Computed values

| crystal | space group | method | calculated E_gap [eV] |
|---|---|---|---|
| Ag4CdCl8 | R-3 | r2SCAN+rVV10 | 0.0 |
| Ra3Yb4O9 | R32 | DFT-HSE06 | 4.2 |
| Al₂FeCl₈ | C2/m | r2SCAN+U+rVV10 | 3.4 |
| IrRuBaO₆ | P312 | DFT-HSE06 | 1.8 |